ZrCuSiAs (P4/nmm), Ge substituting for As, 1 in 8 by PBEsol -> mean density of states in a window of roughly ±0.4 eV centred on EF 0.200 states/eV per atom
HfZr2CN2 (P3m1, No. 156), neutral V_Zr (next to 6 N), 24 atoms per supercell by PBEsol -> mean density of states in a window of roughly ±0.4 eV centred on EF 0.184 states/eV per atom
Sr2FeNiO6 (P4/mmm) by PBE (remark: doubtful) -> mean density of states in a window of roughly ±0.4 eV centred on EF 0.502 states/eV per atom, spin polarization P close to the Fermi level -40.74 %
HfZrC2 (P4/mmm), neutral Hf vacancy, 32-atom cell by PBEsol -> mean density of states in a window of roughly ±0.4 eV centred on EF 0.262 states/eV per atom
Se (selenium) (Pm-3m, No. 221) by LDA -> mean density of states in a window of roughly ±0.4 eV centred on EF 0.507 states/eV per atom
NiAgAl3 (P3m1, No. 156) by WC -> mean density of states in a window of roughly ±0.4 eV centred on EF 0.219 states/eV per atom
Ir3Rh (I4/mmm, No. 139), neutral V_Rh, 32 atoms per supercell by PBE -> mean density of states in a window of roughly ±0.4 eV centred on EF 1.023 states/eV per atom
Co2HfSi2 (I4/mmm), In substituting for Si, 10% In by PBE -> mean density of states in a window of roughly ±0.4 eV centred on EF 0.610 states/eV per atom
HfTiSi4 (Amm2, No. 38), Ga_Si (site 3 of 4), 12.5% Ga substitution by revPBE -> mean density of states in a window of roughly ±0.4 eV centred on EF 0.257 states/eV per atom
Pb2Si2Ge3C (Fmm2, No. 42) by r2SCAN -> mean density of states in a window of roughly ±0.4 eV centred on EF 0.311 states/eV per atom
Hf2CSn MAX phase (P63/mmc), N substituting for C, 1 in 8 by LDA (remark: doubtful) -> mean density of states in a window of roughly ±0.4 eV centred on EF 0.315 states/eV per atom
Sr2Cu3O4Br2 (I4/mmm, No. 139), N_O, 12.5% N substitution by PBEsol (remark: doubtful) -> mean density of states in a window of roughly ±0.4 eV centred on EF 0.291 states/eV per atom, total spin magnetic moment of the cell 1.111 μB, max. atomic spin moment ms 0.543 μB
Zr3CN (R3c, No. 161), S_C, 25% S substitution by PBE -> mean density of states in a window of roughly ±0.4 eV centred on EF 0.530 states/eV per atom
Zr3O (P6_322, No. 182), neutral O_i, 24 atoms per supercell by PBE -> mean density of states in a window of roughly ±0.4 eV centred on EF 0.626 states/eV per atom
h-TiAl2, neutral V_Al (site 3 of 3), 36 atoms per supercell by PBEsol -> mean density of states in a window of roughly ±0.4 eV centred on EF 0.559 states/eV per atom
Pt4GeSi3 (Pmc2_1, No. 26), neutral V_Si (site 2 of 3), 32 atoms per supercell by PBEsol -> mean density of states in a window of roughly ±0.4 eV centred on EF 0.244 states/eV per atom
TiTaNb2N4 (P3m1, No. 156), neutral V_Ta, 32 atoms per supercell by r2SCAN -> mean density of states in a window of roughly ±0.4 eV centred on EF 0.346 states/eV per atom
mitrofanovite Pt3Te4 (R-3m), Br substituting for Te (site 2 of 2), 1 in 16 by LDA -> mean density of states in a window of roughly ±0.4 eV centred on EF 0.378 states/eV per atom
ZrN (zirconium nitride) (P6_3/mmc, No. 194), C_N, on 1 of 18 sublattice sites by PBE -> mean density of states in a window of roughly ±0.4 eV centred on EF 0.277 states/eV per atom
Hf2Ti2CN3 (Pmm2), neutral Ti vacancy (next to 2 C and 4 N), 32-atom cell by PBE -> mean density of states in a window of roughly ±0.4 eV centred on EF 0.308 states/eV per atom
HfC (hafnium carbide) (P6_3/mmc, No. 194), Al_Hf, on 1 of 16 sublattice sites by PBE -> mean density of states in a window of roughly ±0.4 eV centred on EF 0.130 states/eV per atom
C15 ZrMo2, neutral Mo_Zr, 24 atoms per supercell by LAK -> mean density of states in a window of roughly ±0.4 eV centred on EF 0.583 states/eV per atom
Hf4NbC3N2 (Imm2, No. 44) by PBEsol -> mean density of states in a window of roughly ±0.4 eV centred on EF 0.261 states/eV per atom
V3S4 (trivanadium tetrasulfide) (P6_3/m, No. 176), neutral v_S (6-fold site), 28 atoms per supercell by PW91 -> mean density of states in a window of roughly ±0.4 eV centred on EF 0.612 states/eV per atom
Cu2CoSiS4 (I-42m) by PBE (remark: not the ground state) -> mean density of states in a window of roughly ±0.4 eV centred on EF 0.393 states/eV per atom, spin polarization P close to the Fermi level -45.67 %, max. atomic spin moment ms 2.121 μB
Cu3Ni (Pm-3m), Mn substituting for Cu, 16.7% Mn by PBE -> mean density of states in a window of roughly ±0.4 eV centred on EF 0.394 states/eV per atom, spin polarization P close to the Fermi level -4.51 %, total spin magnetic moment of the cell 4.477 μB, max. atomic spin moment ms 3.396 μB
Ti3W3Ir2 (Pmm2, No. 25), Ta_W (site 1 of 2), 8.33% Ta substitution by PBEsol -> mean density of states in a window of roughly ±0.4 eV centred on EF 0.710 states/eV per atom
HfTi3N2 (Pmn2_1, No. 31), C_N (next to 2 Hf and 4 Ti), 25% C substitution by PBEsol -> mean density of states in a window of roughly ±0.4 eV centred on EF 0.544 states/eV per atom
Ga3AsSb2 (P3m1, No. 156), neutral Ga_i, 24 atoms per supercell by PBEsol -> mean density of states in a window of roughly ±0.4 eV centred on EF 0.117 states/eV per atom
Y-123 (YBa2Cu3O7) by PBE (remark: doubtful) -> mean density of states in a window of roughly ±0.4 eV centred on EF 0.351 states/eV per atom
Li6AgZn (R-3m, No. 166) by PBE -> mean density of states in a window of roughly ±0.4 eV centred on EF 0.412 states/eV per atom
ThTiB4 (Cmmm), La substituting for Th, 1 in 4 by r²SCAN+SOC -> mean density of states in a window of roughly ±0.4 eV centred on EF 0.347 states/eV per atom